First-principles data

| crystal | symmetry | case | method | remark | ΔE_sub [eV] |
|---|---|---|---|---|---|
| AmO2 | Fm-3m | P substituting for O, 1 in 16 | HSE06 | doubtful: it includes the strain energy of another functional's geometry | 6.57 |
| Zr5Te6 | P-3m1 | Zr-site Sc (site 4 of 4), 1 out of 15 | r2SCAN | - | -0.72 |
| CuPd5As | P4/mmm | As-site Si, 1 out of 4 | BEEF-vdW | doubtful: it includes the strain energy of another functional's geometry | -0.73 |
| TiNb2Sn | P42/mmc | Ta substituting for Nb, 1 in 16 | PBEsol | - | 0.23 |
| Al3NiY3Ge2 | P31m | Ge-site Ga, 1 out of 6 | PBEsol | - | 0.36 |
| AlTi3C | R-3m | Al-site In, 1 out of 7 | HSE06 | - | 0.17 |
| BiTeO4 | P1 | Te-site Se (3-fold site), 1 out of 8 | r2SCAN+D4 | - | 1.18 |
| Al9Ni2Sr | P6/mmm | Ni-site Cu, 1 out of 12 | LDA | doubtful: it includes the strain energy of another functional's geometry | 1.62 |
| AlB2-type ytterbium diboride | - | B-site O, 1 out of 36 | r2SCAN | doubtful | -2.60 |
| NbHf3CN2 | I4mm | C-site Si, 1 out of 5 | r2SCAN | doubtful | 4.22 |
| Pd4Pt3Hf | C2/m | Hf-site Ti, 1 out of 4 | r2SCAN | - | 0.83 |
| TiSrF5 | C2/c | Ti-site Pb, 1 out of 4 | HSE06 | doubtful: it includes the strain energy of another functional's geometry | 5.04 |
| Al2TiO5 (aluminium titanate) | Cmc2_1 | Al-site Zn (site 1 of 2), 1 out of 12 | r2SCAN | - | 6.30 |
| 4Hb-tantalum diselenide | P6_3/mmc | Ta-site Ni (site 2 of 2), 1 out of 12 | r2SCAN+rVV10 | doubtful: the cells may be in different spin or electronic states, so their differences needn't come from the stated change | 2.73 |
| RhSi3As2 | P1 | Fe substituting for Rh (site 2 of 2), 1 in 6 | r2SCAN+rVV10 | doubtful: it includes the strain energy of another functional's geometry | 2.06 |
| In5GaSb6 | P1 | Sn substituting for In (site 2 of 3), 1 in 15 | MS0 | doubtful: it includes the strain energy of another functional's geometry | 0.67 |
| Ta2PtS4Se2 | - | Se-site P in a sheet, 1 out of 10 | PBEsol | - | 1.04 |
| CuNi2PdSc4 | R-3m | Pd-site Zn, 1 out of 4 | PET-OMAD-S (machine-learned potential) | - | 0.99 |
| Pb7Se2Te5 | P-1 | Pb-site Sb (site 1 of 4), 1 out of 14 | LDA | doubtful: it includes the strain energy of another functional's geometry | 1.34 |
| ZnRu3V2 | P4/mmm | Ru-site Au (next to 6 Ru and 8 V), 1 out of 12 | r2SCAN+SOC | doubtful: it includes the strain energy of another functional's geometry | 1.23 |
| cubic perovskite MoBaO3 | - | Mo-site Cr, 1 out of 8 | r2SCAN | doubtful: the cells may be in different spin or electronic states, so their differences needn't come from the stated change | -1.51 |
| cubic boron phosphide | - | P-site Bi, 1 out of 27 | HSE06 | doubtful: it includes the strain energy of another functional's geometry | 4.25 |
| CoPt6In | Pmmm | Fe substituting for Co, 1 in 4 | PET-OMat-S (machine-learned potential) | - | -0.71 |
| Ir3Ru | P4/mmm | Ir-site Au (next to 8 Ir and 4 Ru), 1 out of 24 | optB86b-vdW | doubtful: it includes the strain energy of another functional's geometry | 1.30 |